With r2SCAN+rVV10, we obtain for hydroxylated MgO(111), with 13.1 bridging OH per nm², after replacing 6.6 OH per nm² by Br (0.92 nm² cell) (remark: a rebuilt layer, which a real surface needn't reach) an E_HOMO of the slab's top half (vs. vacuum level) of -7.47 eV.

Calculations on 5.6 HF/nm² adsorbed on hydroxylated monoclinic ZrO2(001) with an initial bridging-OH coverage of 7.5 nm⁻² (surface area of 1.07 nm² per cell) with HSE06//r2SCAN+rVV10 (remark: a lower structure may exist; a rebuilt layer, which a real surface needn't reach) yield an E_HOMO of the slab's top half (vs. vacuum level) of -7.71 eV and a conduction band edge of the slab's upper half on the absolute (vacuum) scale of -2.30 eV.

With HSE06//r2SCAN+rVV10, we obtain for initially bare rutile GeO2(110), after adsorbing 3.7 HBr per nm² (1.07 nm² cell) (remark: sensitive to the slab's thickness) an E_HOMO of the slab's top half (vs. vacuum level) of -7.58 eV and a conduction band edge of the slab's upper half on the absolute (vacuum) scale of -4.56 eV.

With r2SCAN+rVV10, we obtain for a rearranged form of hydroxylated tetragonal SrTiO3(001), SrO-ended, with OH that bridge two Sr and lattice OH, after adsorbing 1.7 HCl per nm² (1.21 nm² cell) (remark: a rebuilt layer, which a real surface needn't reach) an E_HOMO of the slab's top half (vs. vacuum level) of -5.88 eV and a conduction band edge of the slab's upper half on the absolute (vacuum) scale of -3.28 eV.

With HSE06//r2SCAN+rVV10, we obtain for anatase TiO2(001) fluorinated with 4.7 terminal F nm⁻², with 0.8 O nm⁻² each exchanged for 2 F (surface area of 1.28 nm² per cell) (remark: a rebuilt layer, which a real surface needn't reach) an E_HOMO of the slab's top half (vs. vacuum level) of -9.73 eV and a conduction band edge of the slab's upper half on the absolute (vacuum) scale of -5.78 eV.

Calculations on NH2/H-terminated GaN(10-10) (NH2 on every top Ga, H on every top N) (surface area of 0.99 nm² per cell) with r2SCAN+rVV10 yield an E_HOMO of the slab's top half (vs. vacuum level) of -5.35 eV and a conduction band edge of the slab's upper half on the absolute (vacuum) scale of -2.49 eV.

With HSE06//r2SCAN+rVV10, we obtain for bixbyite-type Y2O3(111) prehydroxylated with 3.1 OH/nm² in bridge sites, after uptake of 1.0 HCl/nm² (surface area of 1.94 nm² per cell) (remark: a rebuilt layer, which a real surface needn't reach) an E_HOMO of the slab's top half (vs. vacuum level) of -6.16 eV and a conduction band edge of the slab's upper half on the absolute (vacuum) scale of -1.13 eV.

Calculations on AlN(0001) (0.75 ML OH and 0.25 ML H2O filling the Al top sites) + 6.0 HCl adsorbed per nm² (surface area of 1.00 nm² per cell) with r2SCAN+rVV10 (remark: a rebuilt layer, which a real surface needn't reach; the polar slab has an unscreened field; the starting surface has a lower form) yield an E_HOMO of the slab's top half (vs. vacuum level) of -7.13 eV and a conduction band edge of the slab's upper half on the absolute (vacuum) scale of -2.80 eV.

With HSE06//r2SCAN+rVV10, we obtain for initially bare Si(111)-(2×2) adatom–rest-atom surface after adsorption of 3.9 HF per nm² (surface area of 1.53 nm² per cell) (remark: a rebuilt layer, which a real surface needn't reach; r2SCAN+rVV10 missed its lab check on level shifts) an E_HOMO of the slab's top half (vs. vacuum level) of -5.95 eV and a conduction band edge of the slab's upper half on the absolute (vacuum) scale of -4.32 eV.

With r2SCAN+rVV10, we obtain for initially bare rutile SnO2(110), after replacing 3.1 O per nm² by S (surface area of 1.29 nm² per cell) (remark: sensitive to the slab's thickness) an E_HOMO of the slab's top half (vs. vacuum level) of -6.98 eV and a conduction band edge of the slab's upper half on the absolute (vacuum) scale of -5.56 eV.

With r2SCAN+rVV10, we obtain for the dimerized Ge(100)-(2×1) surface with one Cl per dimer atom, after 6.3 O/nm² are adsorbed (surface area of 1.28 nm² per cell) (remark: a rebuilt layer, which a real surface needn't reach; this method missed its lab check on level shifts) an E_HOMO of the slab's top half (vs. vacuum level) of -6.41 eV and a conduction band edge of the slab's upper half on the absolute (vacuum) scale of -4.96 eV.

Calculations on 4H-SiC(000-1) with one H on each top C atom, after adsorbing 8.1 H per nm² (surface area of 0.98 nm² per cell) with r2SCAN+rVV10 (remark: a rebuilt layer, which a real surface needn't reach; on the hexagonally stacked one of this polytype's two terraces; this method missed its lab check on level shifts) yield an E_HOMO of the slab's top half (vs. vacuum level) of -4.71 eV and a conduction band edge of the slab's upper half on the absolute (vacuum) scale of -1.78 eV.

Calculations on adsorbate-free Cu2O(111) (surface area of 1.24 nm² per cell) with r2SCAN+rVV10 yield an E_HOMO of the slab's top half (vs. vacuum level) of -5.18 eV and a conduction band edge of the slab's upper half on the absolute (vacuum) scale of -4.31 eV.